## Y-Ru-Cu compound YRuCu [Cmcm]
DFT (r2SCAN) results
occupation n_4d per Y atom: 2.1
DOS-weighted average of E − EF over occupied Y 4d states: -2.28 eV
occupation n_4d per Ru atom: 7.4
DOS-weighted average of E − EF over occupied Ru 4d states: -2.28 eV
occupation n_3d per Cu atom: 9.6
DOS-weighted average of E − EF over occupied Cu 3d states: -3.40 eV

## CaPt₂Ge (calcium platinum germanide) [Cmcm]
DFT (r2SCAN) results
free-carrier plasma frequency: 4.56 eV
square root of the mean-square Fermi velocity: 5.93 ×10⁵ m/s
bulk resistivity × electron mean free path: 15.3 ×10⁻¹⁶ Ω m²
lowest plasma frequency ωp: 2.70 eV
ωp,max: 5.78 eV
product of resistivity and electron mean free path along the most favourable axis: 9.52 ×10⁻¹⁶ Ω m²